Computed values

ordered W₀.₂Mo₀.₈S₂ (Cm, No. 8) by HSE12 => calculated band gap 1.62 eV [experiment: W0.2Mo0.8S2 (alloy): optical gap 1.82 eV (band-gap emission energy, mechanically exfoliated monolayer, photoluminescence)]
Mg₂Pb₃S₃Se₂(112̄0) slab (R3m, No. 160), 4.0 Å thick film by HISS+SOC => calculated band gap 3.04 eV
BaTiNiAs2, (100) film, about 12 Å thick, with Ta for the outermost Ti by DFT-PBEsol => calculated band gap 0.00 eV
ScSe₂, (001)-cut slab, approximately 10 Å thick, with Te on the outermost Se sites by DFT-HSE06 => calculated band gap 1.13 eV